Calculated properties

Sc3IrO [R-3c], (10-10) surface, 5.3 Å film | r²SCAN | work function: 3.11 eV